amorphous InGaZnO₄ quenched at 270 K/ps, O atom (bonded to 1 In, 1 Ga and 1 Zn at 1.82 to 2.11 Å), non-defective cell, melt-quench realization 8
functional: r2SCAN meta-GGA
remark: such values missed their lab check; a learned potential made the glass; the sign means little, as η is near 1
NQCC C_Q for ¹⁷O: 2.38 MHz
asymmetry parameter of the nuclear quadrupole interaction: 0.93

amorphous indium gallium zinc oxide with an atomic ratio of In:Ga:Zn = 1:4:1, O atom (bonded to 4 Ga; 2.86 Å from the defect) at an O vacancy (charge +2; the missing O was bonded to 1 In and 2 Ga; nearest metals Ga at 2.1 Å, Ga at 2.3 Å, Ga at 2.5 Å, In at 2.9 Å and Ga at 2.9 Å)
functional: HSE06 on r2SCAN geometries
remark: such values missed their lab check; a learned potential made the glass
NQCC C_Q for ¹⁷O: 2.79 MHz